optB88-vdW//rev-vdW-DF2 run on reaction SiClN(CH₃)₂(a) → SiN(CH₃)₂(a) + Cl(a) on RhSi(011) in the MnP structure with Si termination (axes b < a < c) (remark: not checked against measurements) finished: ΔE_rxn (species adsorbed separately) = 0.30 eV
PBEsol run on wurtzite aluminium nitride in P6₃mc, #186, Al vacancy, charge state -3 (remark: a lower structure may have been missed; this charge state may not be the stable one) finished: nitrogen–vacancy separation for the 3 closest nitrogen atoms = 2.06 Å, distance from the vacancy site to the 4th closest N atom = 2.23 Å
ωB97M-V//r²SCAN+rVV10 run on MoCl₅ adsorbed on the clean m-WO₃(001) surface, undissociated, 0.92 molecules/nm² (remark: not checked against measurements) finished: E_slab+ads − E_slab − E_ads,free = -1.31 eV
r²SCAN+rVV10//rev-vdW-DF2 run on dissociation of adsorbed CH₂CCH₂ into adsorbed CH₂CCH and H on Mo(111) (remark: the same calculation in rev-vdW-DF2 missed its lab check) finished: reaction barrier measured from the adsorbed reactant = 0.22 eV, apparent activation barrier, referenced to the gas-phase reactant = -2.69 eV
optB88-vdW//rev-vdW-DF2 run on the reaction 2 Co(iPr-dad)2(g) + 9 Al(N(CH3)2)3(g) → Co2Al9(s) + 14 CH3CHCH2(g) + 35 HCN(g) + 71/2 H2(g) + 9 CH4(g), iPr-dad: 1,4-diisopropyl-1,4-diazabutadiene (remark: this method missed its lab check, putting depositions too far uphill) finished: reaction energy without zero-point or thermal corrections = 70.83 eV, reaction free energy at 200 °C with each gas at 1 bar = 0.96 eV, reaction free energy at 300 °C with each gas at 1 bar = -11.16 eV, reaction free energy at 400 °C with each gas at 1 bar = -23.31 eV
r²SCAN run on amorphous In-Zn-O with In:Zn = 1:3, O atom (bonded to 4 Zn; 2.72 Å from the defect) at interstitial H (charge -1; as H on metal; nearest metals Zn at 1.7 Å, Zn at 1.7 Å, Zn at 2.6 Å, Zn at 2.6 Å and Zn at 2.7 Å) (remark: not checked against measurements; a learned potential made the glass; usually not the lowest form at this charge; without the cell's charged background, about 0.2 eV higher per unit of positive charge; with the core hole its sign may differ) finished: initial-state O 1s core-level binding energy shift relative to the O average in the defect-free film = 0.12 eV, O 1s BE shift (initial state only, same atom, defective minus pristine) = -0.02 eV
RPBE//rev-vdW-DF2 run on reaction AlH3(N(CH3)3)* → AlH3* + N(CH3)3* on Al/Ni-terminated NiAl(110) precovered with 1.2 acac per nm², 1.64 nm² cell, acac: acetylacetonate (remark: only an estimate, as no saddle converged; the clean surface's cell may differ in width; the clean surface's value is doubtful) finished: change in transition-state energy from the clean surface, with both energies relative to the gas = 0.00 eV
B2GP-PLYP-D3(BJ)//ωB97X-D3(BJ) run on the gas-phase dissociative electron attachment e⁻ + MoCp2H2 → MoCp2H⁻ + H (remark: not checked against measurements) finished: reaction threshold energy from thermochemistry at 0 K = 2.07 eV
HSE06 + transition-state theory with r²SCAN prefactors run on H_i in a-In-Ga-Zn-O (In:Ga:Zn = 5:1:3), S4 (168-atom structural model) (remark: a learned potential made the glass; the activation energy is too high, to judge by measurements) finished: effective activation energy of defect diffusion, charge state +1, 100 to 400 °C = 1.30 eV, log₁₀(D₀ / cm² s⁻¹) for charge state +1, 100–400 °C = -2.2
HSE06 on r²SCAN geometries run on amorphous In-Zn-O with In:Zn = 1:1, Zn atom (bonded to 5 O at 1.99 to 2.38 Å), pristine structure from quench run 3 (remark: such values missed their lab check; a learned potential made the glass) finished: ⁶⁷Zn C_Q = -13.9 MHz
RPBE//rev-vdW-DF2 run on reaction Ru(cymene)(chd)* → Ru(cyclo[C(C(CH3)2)CHCHC(CH3)CHCH])(chd)* + H* on Ru(0001) precovered with 5.0 H per nm², 1.59 nm² cell, chd: 1,3-cyclohexadiene, cymene: p-cymene (remark: the search may have missed a lower arrangement of the layer; the reactant is unbound in this method, so this means little) finished: reaction barrier measured from the adsorbed reactant = 0.49 eV
r²SCAN+rVV10 with HSE06 band edges run on alpha-GeTe in R3m, interstitial N (remark: a charge may not be stable; a lower state may be missing; a further charge may be stable; this method missed its lab check) finished: lower limit of the stable charge states = -3 e